DFT-PBEsol gives ordered RbSbS0.5Te0.5Se (P1, triclinic) (remark: doubtful: the cell and its end members may not have kept one structure) an energy of mixing from Rb2Sb2SSe3 and Rb2Sb2STe3 in the P1 structure of 6.633 meV/atom.